Computed values

Calculations on oxygen interstitial close to the amorphous Al2O3/amorphous In3GaZn2O8 interface (in a-In3GaZn2O8 3.4 Å from interface 2, nearest neighbours 1 In + 1 O + 1 Zn when q = 0, 1 In + 2 Zn when q = -2) with r2SCAN meta-GGA (remark: one site in one model; a metastable level in HSE06; the glass itself may hold the carrier; the same calculation in HSE06 missed its lab check) yield a (0/-1) charge transition level above the VBM of amorphous In3GaZn2O8 of 0.93 eV.
With HISS, we obtain for oxygen interstitial close to the amorphous HfO2/amorphous In3GaZn2O8 interface (host a-In3GaZn2O8, depth from interface 2: 5.4 Å, bonded neighbors: 2 O at q = +2, 2 In and 1 Zn at q = -2) (remark: one site in one model; its depth differs with its charge; the same calculation in HSE06 missed its lab check) a (+2/0) charge transition level above the VBM of amorphous In3GaZn2O8 of 1.14 eV.